First-principles data

rev-vdW-DF2 predicts that Al(hfac) adsorbed on Al-terminated θ-CuAl2(001) precovered with 8.2 F per nm² (1.83 nm² cell, hfac: hexafluoroacetylacetonate) (remark: the surface itself rearranges; may include a further rebuilding of the surface) has a shortest bond from adsorbate Al to surface Cu of 2.56 Å, a shortest bond from adsorbate Al to surface Al of 2.84 Å, a shortest bond from adsorbate O to surface Al of 1.92 Å, a longest Al-O bond length within the adsorbate of 1.91 Å, a longest O-C bond length within the adsorbate of 1.38 Å and a longest C-C bond length within the adsorbate of 1.51 Å.